Simulation summary

| Crystal | Space group | Functional | Result |
|---|---|---|---|
| SnCu2GeP4 | I-4 | PET-OMAD-S (machine-learned potential) | Hill-averaged shear modulus GH 20.23 GPa; polycrystalline Young's modulus (Hill) 56.20 GPa; c11 97.06 GPa; c12 78.28 GPa; c13 75.67 GPa; c33 107.1 GPa |
| Ge2N2O | Cmc21 | DFT (r2SCAN) | Hill-averaged shear modulus GH 65.18 GPa; polycrystalline Young's modulus (Hill) 155.9 GPa; Poisson's ratio (Voigt–Reuss–Hill average) 0.196; polycrystalline longitudinal sound velocity 6.163 km/s; vt (polycrystal) 3.790 km/s |